Calculated properties

[RPBE//r2SCAN+rVV10] a-HfO2 with 6.7 F/nm², reaction Hf* + F* + Hacac(g) → Hf(acac)* + HF(g) at a top Hf atom (originally bonded to 5 F and 1 O), 1.19 nm² cell (remark: not checked against measurements; a state may be metastable; one patch of a glass that a learned potential made; the surface is metastable, as it has a lower form): ΔE of ligand uptake = 0.15 eV
[HSE06 on r2SCAN+rVV10 geometries] wurtzite Al0.75Sc0.25N doped with 12.5% Gd on the cation sites, stress-free, one quasi-random Al30Sc12Gd6N48 cell, uniform polarization reversal through the layered hexagonal structure (remark: 4f levels left out): calculated E_g (at the transition state) = 2.6 eV
[r2SCAN+rVV10] a-Si3N4 with an areal density of 4.3 per nm² for NH2 and 4.3 per nm² for NH, RuO4 adsorbed on a full inhibitor layer of pivalic acid (bound by tBuCOOH + NH2* → C5H9O2* + NH3; 3.4 per nm²), 1.16 nm² cell (remark: not checked against measurements; its electronic state is in doubt; one patch of a glass that a learned potential made; the slab has a lower form): molecular E_ads, negative for exothermic adsorption = -0.35 eV
[HSE06-D3(BJ)//r2SCAN+rVV10] amorphous SiO2 surface with an OH density of 4.1 nm⁻², reaction [C11H19O2]* + Mo(CO)6 → [C11H19O2]Mo(CO)5* + CO at a full inhibitor layer of 2,2,6,6-tetramethyl-3,5-heptanedione (enol) (bound by Hthd + OH* → C11H19O2* + H2O; 1.4 per nm²), less one molecule per cell,, 1.45 nm² cell (remark: not checked against measurements; one patch of a glass that a learned potential made; other bonds change too; the slab has a lower form): ΔE_rxn (separated reactants → adsorbed products) = 0.99 eV, net reaction energy with reactants and products at infinite separation = 1.27 eV
[PBE0-D3(BJ)//ωB97X-D3(BJ)] gas-phase reaction NH3 + Si(OH)(OSiH3)3 → H2O + Si(NH2)(OSiH3)3, second reactant: a molecular model of a lone silanol; surface modeled: silica (remark: not checked against measurements): heat of reaction ΔH at 298 K = 39.9 kJ/mol
[optB88-vdW//rev-vdW-DF2] SiI2N(CH3)2* decomposition to SiIN(CH3)2* + I* on the Si termination of C49-TiSi2(021) in the a < c < b cell setting (remark: not checked against measurements): reaction energy relative to isolated adsorbed species, without coadsorbate interactions = -0.69 eV
[r2SCAN+rVV10 with HSE06 band edges] 2H-molybdenum ditelluride, Nb dopant on a Mo site, in the growth that favours it most, with chemical potentials relative to the elements of -0.93 eV for Nb and -0.2 eV for Mo (remark: not checked against measurements): defect formation energy at the valence band maximum (q = -1) = 0.46 eV, formation energy (E_F = E_g/2) = -0.14 eV
[HSE06 on r2SCAN geometries] amorphous Ga-Zn oxide (Ga:Zn = 1:5), O atom (bonded to 4 Zn; 3.55 Å from the defect) at interstitial H (charge +1; as a hydroxyl; nearest metals Zn at 2.4 Å, Zn at 2.6 Å, Zn at 2.6 Å, Zn at 3.0 Å and Ga at 3.0 Å) (remark: such values missed their lab check; a learned potential made the glass): ¹⁷O NMR quadrupolar coupling parameter C_Q = 3.62 MHz